Simulation summary

compound  symmetry  theory  result
AlPt4Si  R-3m, #166  r²SCAN  density 14.78 g/cm³; cohesive energy Ec 6.02 eV/atom; density of states at the Fermi energy 0.141 per eV per atom
Fe2NaF6  P1, #1  r2SCAN+U  density 3.49 g/cm³; energy above the convex hull of competing phases 26 meV per atom
PdThGe  P63mc, #186  r²SCAN  density 10.47 g/cm³; energy above the convex hull of competing phases -76 meV per atom; cohesive energy Ec 5.64 eV/atom; density of states at the Fermi energy 0.14 per eV per atom
CoLi4O4  Cmcm, #63  GGA-PBE  density 2.79 g/cm³; energy above the convex hull of competing phases 71 meV per atom; cohesive energy Ec 4.24 eV/atom